DFT results

Task: estimate the DFT (PBE) result for Ag2BrPPb [Cmmm] (using the K2PbPBr cell parameters) (remark: doubtful).
Answer: average DOS within approximately ±0.2 eV of the Fermi level 0.477 states/eV per atom

Task: estimate the HSE06 hybrid DFT result for Hf3SiO8 [Cmmm].
Answer: theoretical direct gap Eg,dir 4.449 eV

Q: What does PBE+U+SOC give for BrCuILi [P3m1] (remark: without LO-TO splitting)?
A: The maximum zone-center phonon frequency (no LO-TO splitting) is 268 cm-1.

Task: estimate the MACE-MPA-0 (machine-learned potential) result for Li2PtPdZn4 [R-3m].
Answer: frequency of the lowest Γ-point optical mode (negative values denote imaginary frequencies) 60.12 cm-1

Task: estimate the DFT (PBEsol) result for Al4Zr2C5 [R-3m] (-0.75% biaxial strain in the (0001) plane).
Answer: theoretical band-gap energy 0.0 eV

Task: estimate the DFT (PBE) result for Fe3Pd2 [R-3m].
Answer: density 9.257 g/cm^3, mean nearest-neighbor separation 2.580 Å, lattice parameter a 2.742 Å, lattice constant c 31.45 Å and average distance from the Fe site to its 12 nearest neighbors 2.669 Å

Q: What does DFT (PBEsol) give for N2TiW [P-6m2]?
A: The ΔHf is -1.2 eV per atom.

Q: What does SevenNet-0 (machine-learned potential) give for Sb2SiZn [P3m1]?
A: The ΔHf is 0.1 eV per atom.

Task: estimate the DFT (PBEsol) result for CdGa2GeN4 [I-4] (ε_biax = +0.75% in the (001) plane).
Answer: hole conductivity effective mass (directional harmonic mean) 0.294 m₀, strain-induced change in total energy 0.898 meV per atom and average in-plane normal stress (+ tensile, − compressive) 1.641 GPa

Q: What does PBE+D2 give for Mo2S2SeTe [P3m1] (+1% uniaxial deformation along [0001])?
A: The V/N is 21 Å³ per atom.

Task: estimate the PET-OMAD-S (machine-learned potential) result for C5Ti8 [R-3m] (ε_biax = +0.5% in the (0001) plane).
Answer: strain-induced change in total energy 0.655 meV per atom and average in-plane normal stress (+ tensile, − compressive) 1.670 GPa

Q: What does HSE06@PBE give for Al3AsP2 [P3m1] (ε_biax = +1.5% in the (10-10) plane)?
A: The theoretical band-gap energy is 1.9 eV.

Q: What does PBEsol+D3(BJ) give for MgCdSSe [P3m1] (+2.4% uniaxial strain along [11-20])?
A: The hole conductivity effective mass (directional harmonic mean) is 0.468 m₀.

Q: What does DFT-LDA give for Ge2S5SbSc [P3m1]?
A: The theoretical direct gap Eg,dir is 0.725 eV.

Task: estimate the PET-OMat-S (machine-learned potential) result for AuCu2Sn [F-43m].
Answer: V/N 17 Å³ per atom

Q: What does MACE-MPA-0 (machine-learned potential) give for hcp Cd [P63/mmc] (-2% biaxial strain in the (0001) plane) (remark: without LO-TO splitting)?
A: The maximum zone-center phonon frequency (no LO-TO splitting) is 82 cm-1.